Calculated properties

Mg6AuCd6Sn12P23 (P1) | HSEsol | calculated band gap: 1.25 eV
MgPd$_{3}$S$_{4}$ (I4/mmm) | r2SCAN meta-GGA | calculated band gap: 0.00 eV
La$_{5}$Ni$_{3}$Ga$_{2}$Si$_{3}$BrF (R3m) | r2SCAN+rVV10 (remark: the magnetic order is undecided) | largest atomic moment: 0.07 μB | magnetisation: 0.00 T | size of the spin polarisation at Fermi level: 1 % | lead of parallel spins over the best other order: 0.2 meV per magnetic atom
(10$\bar{1}$0)-oriented Zr$_{3}$Ta$_{2}$N$_{4}$ surface (P6$_{3}$/mmc) | r2SCAN meta-GGA | work function: 3.71 eV